DFT results

Formula  Theory  Remark  Result
Fm-3m VN(100) on P-3m1 SrMg2N2(10-11)  r²SCAN+rVV10  this method failed a lab check: work of separation  work of interfacial separation 1.12 J/m2
In6WO12(0001) on MgPdF6(0001)  r²SCAN+rVV10  -  work of interfacial separation 0.583 J/m2; minimum atom–atom distance between film and substrate 1.98 Å; interface dipole -1.80 eV
monoclinic perovskite BiScO3  a fit to the RPA's screening (on r²SCAN's bands)  -  range-separation parameter of the model dielectric function 1.37 Å⁻¹
InGa3N4(010) [wurtzite (11-20)] on AlGaN2(100) [wurtzite (11-20)]  r²SCAN+rVV10  -  work of interfacial separation 4.76 J/m2; minimum atom–atom distance between film and substrate 1.84 Å; interface dipole 0.0240 eV